DFT results

Q: What does TASK give for thallium gallium selenide (TlGaSe₂) (space group I222, orthorhombic)?
A: The calculated smallest direct gap is 1.377 eV.

Q: What does PBEsol give for PdFeCoNi (space group Pmm2)?
A: The density is 9.854 g/cm³, the mean distance to the nearest neighbour is 2.482 Å, the lattice constant a is 2.601 Å, the lattice constant b is 3.446 Å, the lattice constant c is 5.262 Å and the mean distance from the Pd site to its 12 nearest neighbours is 2.591 Å.

Q: What does MACE-MPA-0 (machine-learned potential) give for YTaReZn intermetallic (space group F-43m, cubic)?
A: The volume is 17.8 Å³ per atom.

Task: estimate the Stillinger-Weber (force field) result for Zn8S5Se3 (space group P3m1).
Answer: volume 21.0 Å³ per atom